Compound & System & Functional & Remark & Longitudinal sound speed along c at open circuit [km/s] \\
\hline
wurtzite Al0.83Sc0.17N with 2.08% Lu on the cation sublattice & σ = 0, single SQS configuration, Al39Sc8LuN48 & HSE06 & - & 9.49 \\
wurtzite-structure AlN containing 8.33 at.% lithium and 8.33 at.% tantalum relative to total cations & σ = 0, single SQS configuration, Al40Li4Ta4N48 & r2SCAN+rVV10 & - & 8.39 \\
wurtzite GaN with 33.3% Y on the cation sublattice & (0001) film, in-plane biaxial strain -1%, a single quasi-random Ga32Y16N48 configuration & r²SCAN & not checked against measurements & 6.58 \\
wurtzite ZnO with Na on 8.33% of the cation sites and In on 8.33% of the cation sites & stress-free, one quasi-random Zn40Na4In4O48 cell & HSE06 & not checked against measurements & 5.92 \\
wurtzite Zn0.67Mg0.33O with Al on 4.17% of the cation sites and compensating vacancies on 2.08% of the cation sites & stress-free, one quasi-random Zn29Mg16Al2O48 cell & r²SCAN & not checked against measurements & 6.77 \\
wurtzite ZnO with Cd on 25% of the cation sites & stress-free, one quasi-random Zn36Cd12O48 cell & r²SCAN & not checked against measurements & 5.81 \\
wurtzite AlN with 25% Sc on the cation sublattice & (0001) film, in-plane biaxial strain -3%, a single quasi-random Al36Sc12N48 configuration & PBEsol & not checked against measurements & 9.71 \\
wurtzite ZnO with 25% Be on the cation sublattice & (0001) film, in-plane biaxial strain -2%, a single quasi-random Zn36Be12O48 configuration & LDA & not checked against measurements; linear only in small strains & 7.36 \\
wurtzite-structure AlN containing 16.7 at.% zinc and 16.7 at.% zirconium relative to total cations & (0001) film, in-plane biaxial strain -3%, a single quasi-random Al32Zn8Zr8N48 configuration & LDA & not checked against measurements & 8.89 \\
w-AlN & (0001) epitaxial film, in-plane biaxial strain -3% & LDA & not checked against measurements & 11.73 \\
wurtzite-structure AlN containing 8.33 at.% strontium and 8.33 at.% hafnium relative to total cations & σ = 0, single SQS configuration, Al40Sr4Hf4N48 & HSE06 & - & 8.58 \\
wurtzite Al0.75Sc0.25N carrying Si on the cation sublattice at 4.17% site occupancy and C on the anion sublattice at 4.17% site occupancy & σ = 0, single SQS configuration, Al34Sc12Si2C2N46 & HSE06 & - & 9.33 \\
wurtzite-structure AlN containing 16.7 at.% zinc and 16.7 at.% silicon relative to total cations & (0001) film, in-plane biaxial strain +3%, a single quasi-random Al32Zn8Si8N48 configuration & r2SCAN+rVV10 & not checked against measurements & 9.72 \\
wurtzite AlN with 8.33% In on the cation sublattice & σ = 0, single SQS configuration, Al44In4N48 & r2SCAN+rVV10 & - & 10.31 \\
wurtzite GaN with 8.33% Y on the cation sublattice & (0001) film, in-plane biaxial strain -3%, a single quasi-random Ga44Y4N48 configuration & PBEsol & not checked against measurements & 7.76 \\
wurtzite-structure AlN containing 16.7 at.% zinc and 16.7 at.% germanium relative to total cations & σ = 0, single SQS configuration, Al32Zn8Ge8N48 & PBEsol & - & 9.35 \\
wurtzite Al0.67Sc0.33N with 18.8% Be on the cation sublattice compensated by V_N on 6.25% of N sites & σ = 0, single SQS configuration, Al23Sc16Be9N45 & LDA & - & 8.12 \\
wurtzite-structure AlN containing 8.33 at.% zinc and 8.33 at.% zirconium relative to total cations & (0001) film, in-plane biaxial strain +1%, a single quasi-random Al40Zn4Zr4N48 configuration & LDA & not checked against measurements & 9.23 \\
wurtzite AlN with In on 25% of the cation sites, with the dopants filling whole columns along c & stress-free, Al36In12N48 cell & HSE06 & - & 8.98 \\
wurtzite-structure AlN containing 16.7 at.% calcium and 16.7 at.% silicon relative to total cations & (0001) film, in-plane biaxial strain +2%, a single quasi-random Al32Ca8Si8N48 configuration & r²SCAN & not checked against measurements & 9.50 \\
wurtzite Al0.75Sc0.25N with 16.7% Y on the cation sublattice & σ = 0, single SQS configuration, Al28Sc12Y8N48 & PBEsol & - & 7.75 \\
wurtzite AlN with 4.17% La on the cation sublattice & σ = 0, single SQS configuration, Al46La2N48 & r2SCAN+rVV10 & - & 10.44 \\
wurtzite GaN with Ca on 33.3% of the cation sites and Ta on 16.7% of the cation sites & stress-free, one quasi-random Ga24Ca16Ta8N48 cell & LDA & not checked against measurements & 5.16 \\
wurtzite-structure GaN containing 16.7 at.% zinc and 16.7 at.% silicon relative to total cations & σ = 0, single SQS configuration, Ga32Zn8Si8N48 & r2SCAN+rVV10 & not checked against measurements & 8.35 \\
wurtzite-structure AlN containing 33.3 at.% calcium and 16.7 at.% vanadium relative to total cations & σ = 0, single SQS configuration, Al24Ca16V8N48 & r²SCAN & - & 7.56 \\
wurtzite GaN with Sc on 33.3% of the cation sites & (0001) film at +3% biaxial strain, one quasi-random Ga32Sc16N48 cell & r2SCAN+rVV10 & not checked against measurements & 6.78 \\
wurtzite AlN with Zn on 6.25% of the cation sites and Mo on 2.08% of the cation sites & stress-free, one quasi-random Al44Zn3MoN48 cell & PBEsol & - & 9.98 \\
wurtzite AlN with 16.7% Y on the cation sublattice & (0001) film, in-plane biaxial strain -3%, a single quasi-random Al40Y8N48 configuration & r2SCAN+rVV10 & not checked against measurements & 9.73 \\
wurtzite-structure AlN containing 16.7 at.% calcium and 16.7 at.% zirconium relative to total cations & (0001) film, in-plane biaxial strain -1%, a single quasi-random Al32Ca8Zr8N48 configuration & PBEsol & not checked against measurements & 8.12 \\
wurtzite-structure AlN containing 8.33 at.% magnesium and 8.33 at.% titanium relative to total cations & (0001) film, in-plane biaxial strain -3%, a single quasi-random Al40Mg4Ti4N48 configuration & PBEsol & not checked against measurements & 10.62 \\
wurtzite Al0.67Sc0.33N with 8.33% Y on the cation sublattice & (0001) film, in-plane biaxial strain +3%, a single quasi-random Al28Sc16Y4N48 configuration & PBEsol & not checked against measurements & 7.62 \\
wurtzite-structure GaN containing 8.33 at.% beryllium and 8.33 at.% silicon relative to total cations & σ = 0, single SQS configuration, Ga40Be4Si4N48 & r2SCAN+rVV10 & not checked against measurements & 8.40 \\